{"compound": "Mn7FeNi8", "space_group": "Fmmm", "system": "+1% uniaxial strain along [100]", "method": "GGA-PBE", "lattice constant a [Å]": 5.725, "lattice constant b [Å]": 11.38, "lattice constant c [Å]": 12.13, "density [g/cm³]": 7.647, "mean distance to the nearest neighbour [Å]": 2.509, "shortest distance from Ni to its first shell of neighbours [Å]": 2.499}
{"compound": "LiAgCO3", "space_group": "P1, #1", "system": "P1 ordered phase, 67% dissimilar pairs", "method": "GGA-PBEsol", "energy relative to the P21 order with 67% unlike pairs [meV/atom]": 6.136}
{"compound": "yttrium aluminum nitride YAl3N4", "space_group": "P3m1, #156", "method": "GW (G₀W₀@PBEsol)", "calculated smallest direct gap [eV]": 3.687}
{"compound": "HfVTi2O8", "space_group": "Cmm2", "system": "-1% biaxial strain in the (100) plane", "method": "LAK", "largest spin moment on one atom [μB]": 0.961}
{"compound": "Cu2Zn3O5", "space_group": "R3m", "method": "r²SCAN", "density of states within about 0.2 eV of the Fermi level [states/eV per atom]": 0.526}
{"compound": "MoNiP2", "space_group": "P-3m1", "system": "+1.6% biaxial strain in the (0001) plane", "method": "GGA-PBEsol", "volume [Å³ per atom]": 13}
{"compound": "Sn2GeSiO8", "space_group": "Cmmm, #65", "method": "HSE06@PBE", "calculated smallest direct gap [eV]": 2.884}
{"compound": "C15 LuFe2", "space_group": "Fd-3m", "system": "spins ferromagnetic", "method": "SCAN", "remark": "doubtful: it includes the strain energy of another functional's geometry", "formation energy [eV per atom]": -0.1}